Simulation summary

Ta2V3Mn in R-3m
functional: HISS
density of states within about 0.2 eV of the Fermi level: 0.253 states/eV per atom

CdHg5S4Se2 in P1
functional: HSE06+D3(BJ)
remark: doubtful: it includes the strain energy of another functional's geometry
energy of mixing from Hg3S2Se and Cd3S2Se in the C2 structure: 3.063 meV/atom

MgLaCu2 in P6_3/mmc
functional: MS-B86bl
energy of formation: -0.17 eV per atom

Hg3Mg3Se5Te in P3m1
functional: MACE-MPA-0 (machine-learned potential)
elastic constant C44: 13.37 GPa
Poisson's ratio (Hill average): 0.337
longitudinal speed of sound in a polycrystal: 3.252 km/s
transverse speed of sound in a polycrystal: 1.613 km/s
elastic Debye temperature: 173.0 K

ordered CuIn0.5Al0.5O2 in C2/m
functional: PET-OMAD-S (machine-learned potential)
shear modulus (Hill average): 54.22 GPa
Young's modulus (Hill average): 145.4 GPa
Poisson's ratio (Hill average): 0.341
longitudinal speed of sound in a polycrystal: 6.186 km/s
transverse speed of sound in a polycrystal: 3.038 km/s
elastic Debye temperature: 446.6 K

C54 RuAl2, +1% biaxial strain in (100), no Poisson relaxation
functional: DFT-r2SCAN
energy relative to the unstrained cell: 3.840 meV/atom
mean in-plane stress, positive in tension: 4.369 GPa

In2Sc3P4N in Cm
functional: SOGGA
density of states within about 0.4 eV of the Fermi level: 0.219 states/eV per atom

Ti2V in Cmcm
functional: DFT-HSE06
lowest optical phonon at the zone centre (negative if imaginary): 83.48 cm⁻¹